SG4 predicts that beta-TeO₃ has a bulk modulus of 97 GPa.
rVV10 gives triclinic C₁₂H₈N₂O₄ [P-1] a bulk modulus of 29 GPa.
r²SCAN predicts that tetragonal Fe₇Pd [I4/mmm] has a bulk modulus of 181 GPa.
HSE06 predicts that tetragonal HfTaGe [I4/mmm] has a bulk modulus of 169 GPa.
SevenNet-l3i5 (machine-learned potential) predicts that trigonal Al₉Ga₃N₂ [P-3m1] has a bulk modulus of 60 GPa.
PBEsol gives hexagonal MnCN₂ [P6₃/mmc] (remark: not the ground state) a bulk modulus of 84 GPa.
r²SCAN gives Sc3As2Se [P-3m1] (on the lattice of Sc3As2S) a bulk modulus of 106 GPa.
PET-OMat-S (machine-learned potential) predicts that tetragonal AgAl₂AsSe₂ [I-4m2] has a bulk modulus of 55 GPa.